First-principles data

At the r2SCAN+rVV10 level, rhombohedral SrCu4As2 (11-20) (space group No. 166) shows a γ_surf of 1.0 J/m².
According to DFT (r2SCAN), orthorhombic SrLuCuSe3 (130) (space group No. 63) has a γ_surf of 0.5 J/m².
According to DFT (r2SCAN), tetragonal Ti5Tc3 (001) (space group No. 123) has a γ_surf of 1.6 J/m².
According to DFT (r2SCAN), cubic Ti2WIn (210) (space group No. 225) has a γ_surf of 2.2 J/m².
According to DFT (r2SCAN), cubic Bi12GeO20 (211) (space group No. 197) has a γ_surf of 0.6 J/m².
According to DFT (r2SCAN), monoclinic K2SrTi10O22 (110) (space group No. 8) has a γ_surf of 0.9 J/m².
According to DFT (r2SCAN), orthorhombic SnAs4O12 (110) (space group No. 60) has a γ_surf of 0.6 J/m².
According to DFT (r2SCAN), tetragonal NbFe3Ni12 (100) (space group No. 123) has a γ_surf of 2.6 J/m².
According to DFT (r2SCAN), the (01-11) surface of Sc3IrZn2 (space group P-3m1) has a γ_surf of 1.6 J/m².
At the DFT (r2SCAN) level, orthorhombic Mn3FeGe2 (010) (space group No. 38) shows a γ_surf of 1.2 J/m².
At the r2SCAN+rVV10 level, the (102) surface of BaAg6Ge2 (space group P4/mmm) shows a γ_surf of 1.0 J/m².
According to r2SCAN+rVV10, the (110) surface of V3Mn4Al (space group Im-3m) has a γ_surf of 2.4 J/m².
According to DFT (r2SCAN), orthorhombic Sc4Ni2C5 (101) (space group No. 25) (no spin) has a γ_surf of 1.6 J/m².
According to r2SCAN+rVV10, the (100) surface of orthorhombic Cs2TeO4 (caesium tellurate) (space group No. 62) has a γ_surf of 0.3 J/m².
At the DFT (r2SCAN) level, the (10-12) surface of trigonal Na2SO3 (disodium sulfite) (space group No. 147) shows a γ_surf of 0.4 J/m².
According to DFT (PBEsol), orthorhombic Sr2Ga (102) (space group No. 62) has a γ_surf of 0.6 J/m².
According to r2SCAN+U, rhombohedral NaBi2FeO6 (01-12) (space group No. 146) (remark: may be polar) has a γ_surf of 0.8 J/m².
According to DFT (r2SCAN), tetragonal MgGa2SiN4 (101) (space group No. 121) has a γ_surf of 2.6 J/m².
According to DFT (r2SCAN), tetragonal Sc4Ni3Al16 (203) (space group No. 123) (no spin) has a γ_surf of 1.5 J/m².
At the r2SCAN+rVV10 level, orthorhombic In5As3S3 (121) (space group No. 25) shows a γ_surf of 0.6 J/m².
At the DFT (r2SCAN) level, the (11-26) surface of TeO3 (space group R-3c) shows a γ_surf of 1.3 J/m².
At the DFT (r2SCAN) level, the (100) surface of Mg2TaN3 (space group Cmc21) shows a γ_surf of 1.3 J/m².
According to DFT (r2SCAN), the (210) surface of SrCu4Si3 (space group P4/mmm) has a γ_surf of 1.0 J/m².
At the r2SCAN+rVV10 level, cubic Y4AuTe3 (100) (space group No. 221) shows a γ_surf of 0.7 J/m².